Simulation summary

r2SCAN+rVV10 run on B-doped wurtzite GaN with B on 8.33% of cation sites, (0001) film, in-plane biaxial strain 0%, a single quasi-random Ga44B4N48 configuration, best (lowest) unconstrained path found for reversing P in 48 f.u. (remark: not checked against measurements) finished: switching barrier = 117.4 meV per formula unit
DFT (r2SCAN) run on polar orthorhombic (Pca21) Hf0.5Zr0.5O2 with Y on 6.25% of the cation sites and compensating vacancies on 1.56% of the O sites, (111) film at -1% biaxial strain, one quasi-random Hf15Zr15Y2O63 cell, uniform polarization reversal with oxygen crossing the cation planes, through Pbcm (remark: not checked against measurements) finished: switching barrier = 153.4 meV per formula unit, energy of the reversed state relative to the start, with the dopants left in place = 6.8 meV per formula unit, spontaneous polarization (half the charge switched along c) = 66.9 μC/cm²
DFT (r2SCAN) run on polar orthorhombic (Pca21) ZrO2 with Y on 6.25% of the cation sites and compensating vacancies on 1.56% of the O sites, with the dopants filling adjacent cation planes in turn, normal to the polar phase's b axis, stress-free, Zr30Y2O63 cell, lowest unconstrained path found for polarization reversal in 32 formula units (remark: not checked against measurements) finished: switching barrier = 21.6 meV per formula unit
DFT (r2SCAN) run on Ge-doped wurtzite Al0.75Sc0.25N with Ge on 18.8% of cation sites and charge-compensating vacancies on 6.25% of cation sites, 0 GPa, one Al24Sc12Ge9N48 quasirandom supercell, spatially uniform +P to −P switching through P6_3/mmc (remark: not checked against measurements) finished: switching barrier = 170.9 meV per formula unit, energy of the reversed state relative to the start, with the dopants left in place = 9.6 meV per formula unit, spontaneous polarization (half the charge switched along c) = 109.8 μC/cm²
DFT-PBEsol run on polar orthorhombic (Pca21) ZrO2 with Mg on 3.12% of the cation sites and compensating vacancies on 1.56% of the O sites, (001) film at 0% biaxial strain, one quasi-random Zr31MgO63 cell, uniform polarization reversal with the polar and spacer layers swapping roles (remark: not checked against measurements) finished: switching barrier = 39.9 meV per formula unit, energy of the reversed state relative to the start, with the dopants left in place = 18.9 meV per formula unit, spontaneous polarization (half the charge switched along c) = 50.2 μC/cm²
r2SCAN+rVV10 run on Al0.67Sc0.33N (wurtzite), Ca content 4.17% and Si content 4.17% of cation sites, 0 GPa, one Al28Sc16Si2Ca2N48 quasirandom supercell, spatially uniform +P to −P switching through P6_3/mmc (remark: not checked against measurements) finished: switching barrier = 94.0 meV per formula unit, energy of the reversed state relative to the start, with the dopants left in place = 8.3 meV per formula unit, spontaneous polarization (half the charge switched along c) = 110.9 μC/cm²
r2SCAN+rVV10 run on Ga-doped wurtzite Al0.67Sc0.33N with Ga on 16.7% of cation sites, -2% biaxially strained (0001) film, disorder represented by a single Al24Sc16Ga8N48 SQS, concerted polarization flip through the flat-layered hexagonal structure (remark: not checked against measurements) finished: switching barrier = 410.9 meV per formula unit, energy of the reversed state relative to the start, with the dopants left in place = 1.4 meV per formula unit
DFT (LDA) run on wurtzite AlN with In on 8.33% of the cation sites, (0001) film at 0% biaxial strain, one quasi-random Al44In4N48 cell, lowest unconstrained path found for polarization reversal in 48 formula units (remark: not checked against measurements) finished: switching barrier = 95.6 meV per formula unit
DFT (r2SCAN) run on polar orthorhombic ZrO2 with Si substituting for 6.25% of the cations, (001) film, -2% biaxial strain, Zr30Si2O64 SQS cell, homogeneous polarization switching via the tetragonal phase (remark: not checked against measurements) finished: switching barrier = 30.0 meV per formula unit, energy of the reversed state relative to the start, with the dopants left in place = 12.2 meV per formula unit, spontaneous polarization (half the charge switched along c) = 49.0 μC/cm²
DFT (r2SCAN) run on vacancy-compensated Sr-doped Pca2₁ HfO2, Sr on 3.12% of cation sites and vacancies on 1.56% of O sites, -1% biaxially strained (001) film, disorder represented by a single Hf31SrO63 SQS, concerted polarization flip, polar and spacer layers exchanging roles (remark: not checked against measurements) finished: switching barrier = 82.6 meV per formula unit, energy of the reversed state relative to the start, with the dopants left in place = 24.0 meV per formula unit, spontaneous polarization (half the charge switched along c) = 50.9 μC/cm²
DFT (r2SCAN) run on polar orthorhombic (Pca21) Hf0.5Zr0.5O2 with Mg on 3.12% of the cation sites and compensating vacancies on 1.56% of the O sites, (001) film at 0% biaxial strain, one quasi-random Zr16Hf15MgO63 cell, lowest unconstrained path found for polarization reversal in 32 formula units (remark: not checked against measurements; the path passes a structure below both polar states) finished: switching barrier = 32.7 meV per formula unit
HSE06 on r2SCAN+rVV10 geometries run on polar orthorhombic (Pca21) ZrO2 with Ce on 6.25% of the cation sites, (001) film at -2% biaxial strain, one quasi-random Zr30Ce2O64 cell, uniform polarization reversal with oxygen crossing the cation planes, through Pbcm (remark: not checked against measurements) finished: switching barrier = 141.7 meV per formula unit
DFT (r2SCAN) run on vacancy-compensated Lu-doped Pca2₁ HfO2, Lu on 18.8% of cation sites and vacancies on 4.69% of O sites, 0 GPa, one Hf26Lu6O61 quasirandom supercell, lowest of the unconstrained ferroelectric switching paths found, 32 formula units (remark: not checked against measurements; the polar phase is strongly distorted; a more distorted form of the stress-free polar phase is lower) finished: switching barrier = 63.5 meV per formula unit
DFT-PBEsol run on vacancy-compensated Be-doped Pca2₁ ZrO2, Be on 3.12% of cation sites and vacancies on 1.56% of O sites, unstressed, one Zr31BeO63 SQS, uniform polarization inversion, SA-type oxygen displacement across the cation planes, Pbcm structure on the path (remark: not checked against measurements) finished: switching barrier = 136.8 meV per formula unit, energy of the reversed state relative to the start, with the dopants left in place = 11.3 meV per formula unit, spontaneous polarization (half the charge switched along c) = 70.8 μC/cm²
DFT-PBEsol run on wurtzite-type ZnO, (0001) film, biaxial strain ε = +3%, lowest-lying unconstrained +P to −P path found, 48 f.u. (remark: not checked against measurements) finished: switching barrier = 47.1 meV per formula unit
DFT-PBEsol run on wurtzite AlN with Li on 4.17% of the cation sites and Ti on 8.33% of the cation sites, stress-free, one quasi-random Al42Ti4Li2N48 cell, lowest unconstrained path found for polarization reversal in 48 formula units (remark: not checked against measurements) finished: switching barrier = 67.5 meV per formula unit
HSE06 on r2SCAN+rVV10 geometries run on orthorhombic Pca2_1 ZrO2:Al (6.25% of cation sites) with compensating vacancies on 1.56% and additional uncompensated vacancies on 1.56% of the O sites, unstressed, one Zr30Al2O62 SQS, uniform polarization inversion, SA-type oxygen displacement across the cation planes, Pbcm structure on the path (remark: not checked against measurements) finished: switching barrier = 156.3 meV per formula unit
DFT-PBEsol run on Hf0.5Zr0.5O2 (polar orthorhombic, No. 29) doped with Y and Ta on 3.12% and 3.12% of the cation sites respectively, 0 GPa, one Hf15Zr15YTaO64 quasirandom supercell, lowest of the unconstrained ferroelectric switching paths found, 32 formula units (remark: not checked against measurements) finished: switching barrier = 49.3 meV per formula unit
HSE06 on r2SCAN+rVV10 geometries run on polar orthorhombic (Pca21) ZrO2 with Ge on 6.25% of the cation sites, with the dopants filling adjacent cation planes in turn, normal to the polar phase's c axis, stress-free, Zr30Ge2O64 cell, uniform polarization reversal with oxygen crossing the cation planes, through Pbcm (remark: not checked against measurements) finished: switching barrier = 189.1 meV per formula unit
DFT (r2SCAN) run on wurtzite GaN with Y on 8.33% of the cation sites, (0001) film at -3% biaxial strain, one quasi-random Ga44Y4N48 cell, uniform polarization reversal through the layered hexagonal structure (remark: not checked against measurements) finished: switching barrier = 584.9 meV per formula unit, energy of the reversed state relative to the start, with the dopants left in place = 0.3 meV per formula unit
DFT-PBEsol run on Y-doped wurtzite Al0.75Sc0.25N with Y on 16.7% of cation sites, 0% biaxially strained (0001) film, disorder represented by a single Al28Sc12Y8N48 SQS, concerted polarization flip through the flat-layered hexagonal structure (remark: not checked against measurements) finished: switching barrier = 191.7 meV per formula unit, energy of the reversed state relative to the start, with the dopants left in place = -1.5 meV per formula unit
DFT (r2SCAN) run on polar orthorhombic (Pca21) ZrO2 with Ce on 12.5% of the cation sites, with the dopants filling adjacent cation planes in turn, normal to the polar phase's b axis, stress-free, Zr28Ce4O64 cell, uniform polarization reversal through the tetragonal structure (remark: not checked against measurements) finished: switching barrier = 21.2 meV per formula unit, energy of the reversed state relative to the start, with the dopants left in place = -0.2 meV per formula unit, spontaneous polarization (half the charge switched along c) = 44.1 μC/cm²
HSE06 on r2SCAN+rVV10 geometries run on Gd-doped wurtzite GaN with Gd on 33.3% of cation sites, 0 GPa, one Ga32Gd16N48 quasirandom supercell, spatially uniform +P to −P switching through P6_3/mmc (remark: not checked against measurements) finished: switching barrier = 277.7 meV per formula unit
DFT (r2SCAN) run on polar orthorhombic (Pca21) Hf0.5Zr0.5O2 with Ge on 6.25% of the cation sites, (111) film at -1% biaxial strain, one quasi-random Hf15Zr15Ge2O64 cell, uniform polarization reversal through the tetragonal structure (remark: not checked against measurements; the tetragonal structure is distorted) finished: switching barrier = 28.5 meV per formula unit, energy of the reversed state relative to the start, with the dopants left in place = 5.1 meV per formula unit, spontaneous polarization (half the charge switched along c) = 44.0 μC/cm²
HSE06 on r2SCAN+rVV10 geometries run on vacancy-compensated Ni-doped Pca2₁ ZrO2, Ni on 3.12% of cation sites and vacancies on 1.56% of O sites, zero external stress, one special quasi-random Zr31NiO63 cell, domain-wall-free switching with interchange of the spacer and polar layers (remark: not checked against measurements) finished: switching barrier = 44.8 meV per formula unit
DFT-PBEsol run on columnar-ordered Sc-substituted wurtzite AlN (Sc on 33.3% of cation sites, filled columns parallel to the c axis), Al32Sc16N48 cell at zero stress, most favorable ferroelectric switching path found without constraints in 48 formula units (remark: not checked against measurements) finished: switching barrier = 72.3 meV per formula unit
HSE06 on r2SCAN+rVV10 geometries run on polar orthorhombic (Pca21) HfO2, film orientation (101), biaxial strain +1%, switching mode uniform, path with polar and spacer layers exchanged (remark: not checked against measurements; may be too low, as this method's own top may lie elsewhere) finished: switching barrier = 43.0 meV per formula unit
DFT-PBEsol run on La-doped wurtzite Ga0.75Sc0.25N with La on 4.17% of cation sites, 0 GPa, one Ga34Sc12La2N48 quasirandom supercell, lowest of the unconstrained ferroelectric switching paths found, 48 formula units (remark: not checked against measurements) finished: switching barrier = 80.3 meV per formula unit
r2SCAN+rVV10 run on Lu-doped wurtzite GaN with Lu on 8.33% of cation sites, +3% biaxially strained (0001) film, disorder represented by a single Ga44Lu4N48 SQS, concerted polarization flip through the flat-layered hexagonal structure (remark: not checked against measurements) finished: switching barrier = 373.6 meV per formula unit, energy of the reversed state relative to the start, with the dopants left in place = 0.1 meV per formula unit, spontaneous polarization (half the charge switched along c) = 116.8 μC/cm²
HSE06 on r2SCAN+rVV10 geometries run on vacancy-compensated Ba-doped Pca2₁ HfO2, Ba on 3.12% of cation sites and vacancies on 1.56% of O sites, -3% biaxially strained (001) film, disorder represented by a single Hf31BaO63 SQS, concerted polarization flip via Pbcm as the oxygens pass between cations from one side of their plane to the other (remark: not checked against measurements) finished: switching barrier = 131.2 meV per formula unit
r2SCAN+rVV10 run on vacancy-compensated Er-doped Pca2₁ HfO2, Er on 6.25% of cation sites and vacancies on 1.56% of O sites, zero external stress, one special quasi-random Hf30Er2O63 cell, domain-wall-free switching with interchange of the spacer and polar layers (remark: not checked against measurements; another path to the same state is lower) finished: switching barrier = 97.9 meV per formula unit
r2SCAN+rVV10 run on vacancy-compensated Ca-doped Pca2₁ Hf0.5Zr0.5O2, Ca on 3.12% of cation sites and vacancies on 1.56% of O sites, (001) film, in-plane biaxial strain -2%, a single quasi-random Zr16Hf15CaO63 configuration, best (lowest) unconstrained path found for reversing P in 32 f.u. (remark: not checked against measurements; the path passes a structure below both polar states) finished: switching barrier = 30.6 meV per formula unit